crystal & symmetry & system & functional & result \\
\hline
VWN$_2$ & P$\bar{3}$m1 & - & PBEsol & electronic density of states near the Fermi level (within about 0.2 eV) 0.498 states/eV per atom; average v$_F$ 4.905 10⁵ m/s \\
Ag2InSn & P4/mmm & +3% biaxial strain in the (001) plane & LAK & electronic density of states near the Fermi level (within about 0.2 eV) 0.342 states/eV per atom \\
V$_2$Se$_5$ & I4/mmm & at 1.5 GPa & PBEsol & electronic density of states near the Fermi level (within about 0.2 eV) 0.719 states/eV per atom \\
HfBe$_5$ & P6/mmm & +4.5% shear strain between [1-100] and [0001] & LDA & electronic density of states near the Fermi level (within about 0.2 eV) 0.229 states/eV per atom; total energy per atom referenced to zero strain 10.72 meV atom⁻¹; shear component of the stress tensor 7.861 GPa \\